Compound	Space group	Case	Functional	Result
Cd4ZnSe2Te3	R3m	on the lattice of Hg4ZnSe2Te3	PET-OMat-S (machine-learned potential)	lowest optical phonon at the zone centre (negative if imaginary) 22.61 cm⁻¹
Au5Cu	P-3m1	-	r2SCAN	density 17.40 g/cm³; mean distance to the nearest neighbour 2.771 Å; lattice constant a 2.895 Å; lattice constant c 13.79 Å; mean distance from the Au site to its 12 nearest neighbours 2.889 Å
KMg4As3	#123	in the KMg4Sb3 lattice	AM05	theoretical smallest direct gap 0.982 eV
FeRuSi2	#123	-	PET-OMAD-S (machine-learned potential)	shear modulus (Hill average) 114.1 GPa; Young's modulus (Hill average) 296.1 GPa; highest zone-centre vibration of the computed cell 397.1 cm⁻¹; energy of mixing from FeSi and RuSi in the Pm-3m structure 54.91 meV/atom; Poisson's ratio (Hill average) 0.298; longitudinal speed of sound in a polycrystal 7.136 km/s
Pd3PtPb4	Pm	-	r2SCAN	volume 21 Å³ per atom
Mg3WN3	#63	-	PBEsol	lowest optical phonon at the zone centre (negative if imaginary) 106.9 cm⁻¹
Ba4AuZn	#123	in the Ba4CuZn lattice	PBEsol	density of states within about 0.2 eV of the Fermi level 1.069 states/eV per atom
NaAlAsH	P63mc	-	PBEsol	formation energy -0.4 eV per atom
HgInPTe	#160	-	WC	theoretical band gap 0.0 eV
PdCu2	#164	-	PBEsol	formation energy 0.0 eV per atom
Rb3BiSe4	#217	-	HSE06	theoretical smallest direct gap 1.814 eV
YAgZnAl2	#107	-	PET-MAD-S 1.6 (machine-learned potential)	volume 19 Å³ per atom
K2MgZnAu2Se4	#21	-	PET-OMat-S+D3(BJ) (machine-learned potential)	formation energy -0.8 eV per atom
CsRbInBr5	#47	-	PBEsol	highest zone-centre vibration of the computed cell 194.5 cm⁻¹
SnSi3CGe3	#156	-	r2SCAN	volume 20 Å³ per atom
CsIrTe2	#194	-	PBEsol	electron effective mass 0.23 electron masses